First-principles data

Compound  Case  Theory  Remark  Harmonic frequency [cm^-1]
α-cristobalite SiO2(101) with 4.9 single silanols per nm²  band of the Si-O stretch of O bonded to Hf and Si (mixed with the Hf-O stretch of O bonded to Hf and Si; one mode per cell) at the reacting site after the step O-HfCl(OH)2* + H2O → O-Hf(OH)3* + HCl (earlier: HfCl4 binds at O-H and loses Cl as HCl, then H2O replaces the grafted group's Cl with OH, releasing HCl (twice)), 1.6 nm² cell  PBEsol  such values missed their lab check in r2SCAN+rVV10; the product may have lower forms  1025